Computed values

| compound | space group | case | method | remark | electron affinity χ [eV] |
|---|---|---|---|---|---|
| orthorhombic VCa₂O₄ | Pbam | (010) surface plane, terminated by CaO over O, from the bulk band edges | DFT-HSE06 | - | 1.19 |
| Zn2SnGeN4 | I-4 | (101) surface, ending in half a plane of Zn over N and Zn, from the bulk band edges | DFT-HSE06 | - | 4.43 |
| CdZnSe2 | Cm | (30-1) surface, ending in Se over Cd2Zn2Se3, from the bulk band edges | r2SCAN+rVV10 | - | 4.58 |
| monoclinic VO₃ | C2/m | (001) surface plane, terminated by 2 O over 2 V, from the bulk band edges | DFT-HSE06 | - | 6.64 |
| orthorhombic BiCd₂O₆As | Cmc2₁ | (010) surface plane, terminated by 2 O over OAs, from the bulk band edges | DFT-HSE06 | - | 4.00 |
| rhombohedral Bi₂GeSe₄ | R3̄m | (0001) surface plane, terminated by Se over Bi, from the bulk band edges | r2SCAN+rVV10 | - | 4.91 |
| antifluorite magnesium silicide | - | (331) surface plane, terminated by Mg over Si, from the bulk band edges | DFT-HSE06 | - | 3.33 |
| rhombohedral CrCaF₆ | R3̄ | (0001) surface plane, terminated by half a layer of Ca over 3 F, from the bulk band edges | r2SCAN+U | - | 7.62 |
| rhombohedral AlGaF₆ | R3̄ | (011̄2) surface plane, terminated by F over 2 F, from the bulk band edges | DFT-r2SCAN | - | 4.79 |
| CrP3O9 | P21/c | (010) surface, ending in O over PO, from the bulk band edges | r2SCAN+U | - | 4.77 |
| orthorhombic MgCaB₁₄ | Imma | (011) surface plane, terminated by CaB₂ over 2 B, from the bulk band edges | DFT-HSE06 | - | 3.42 |
| monoclinic Mg₂Te₃O₈ | C2/c | (100) surface plane, terminated by O over Te, from the bulk band edges | DFT-HSE06 | - | 1.92 |
| LuYO3 | C2 | (21-1) surface, ending in 3 O over 6 O, from the bulk band edges | DFT-r2SCAN | - | 1.64 |
| Na3Ca3InP4 | P63mc | (10-10) surface, ending in Ca over 2 Na, from the bulk band edges | DFT-r2SCAN | - | 1.28 |
| BaSrMnWO6 | F-43m | (111) surface, ending in half a plane of Mn over SrO3, from the bulk band edges | r2SCAN+U | - | 1.35 |
| paracelsian-type Ga₂SrSi₂O₈ | - | (010) surface plane, terminated by O (out of 3 O) over GaSiO₂, 2 O (out of 3 O) and O, from the bulk band edges | DFT-HSE06 | - | 3.11 |
| orthorhombic zinc metavanadate | Pbcn | (110) surface plane, terminated by O over O and V, from the bulk band edges | DFT-HSE06 | - | 6.02 |
| AgCuCdSiS4 | I-4 | (001) surface, ending in Cu (out of AgCu) over 2 S, from the bulk band edges | DFT-r2SCAN | - | 3.96 |
| hexagonal lithium phosphide | P6₃/mmc | (101̄0) surface plane, terminated by half a layer of Li over Li₂P, from the bulk band edges | DFT-r2SCAN | - | 1.97 |
| BeSnSb2 | I-42d | (101) surface, ending in Sn over Sb, from the bulk band edges | r2SCAN+rVV10 | - | 4.24 |
| triclinic CuMg₂P₂O₈ | P1̄ | (010) surface plane, terminated by half a layer of Cu over O, from the bulk band edges | DFT-r2SCAN | - | 5.18 |
| monoclinic CrAlY₂O₆ | P2₁/c | (113̄) surface plane, terminated by O over 3 O, from the bulk band edges | r2SCAN+U | - | 2.32 |
| orthorhombic Er₂SrS₄ | Pnma | (100) surface plane, terminated by Sr over S, from the bulk band edges | DFT-HSE06 | 4f levels left out | 2.49 |
| triclinic Zr₃Y₄O₁₂ | P1̄ | (011̄) surface plane, terminated by 2 O over O, from the bulk band edges | DFT-r2SCAN | - | 1.98 |
| Bi2Cu2O2TeSe | P4mm | (102) surface, ending in Cu over O and Se, from the bulk band edges | DFT-r2SCAN | - | 4.17 |
| orthorhombic AlHg₂CuTe₄ | Pmn2₁ | (110) surface plane, terminated by Al over Te, from the bulk band edges | r2SCAN+rVV10 | - | 4.37 |
| trigonal SnNiTeO₆ | P3̄1c | (101̄0) surface plane, terminated by NiO₂ (out of NiTeO₄) over TeO₂ (out of NiTeO₄) and Sn₂O₄, from the bulk band edges | r2SCAN+U | - | 6.17 |
| monoclinic Bi₂BaO₄ | C2/m | (201) surface plane, terminated by Bi over O, from the bulk band edges | r2SCAN+rVV10 | - | 1.53 |
| rhombohedral silicon oxide phosphate | R3̄ | (21̄1̄6) surface plane, terminated by O (out of 3 O) over 2 O, SiO, 2 O (out of 3 O) and O, from the bulk band edges | DFT-r2SCAN | - | 3.83 |
| monoclinic GdNO₅H₂ | P2₁ | (101̄) surface plane, terminated by half a layer of O over N (out of NO), O (out of GdO), O, Gd (out of GdO), O (out of NO), H, H, half a layer of O and 2 O, from the bulk band edges | r2SCAN+rVV10 | - | 4.37 |
| CaMnSn | P4/nmm | (100) surface, ending in half a plane of CaMnSn over CaMnSn, from the bulk band edges | DFT-HSE06 | - | 3.46 |
| Cd4BeS5 | I-4 | (210) surface, ending in S over Cd4BeS3, from the bulk band edges | DFT-r2SCAN | - | 4.34 |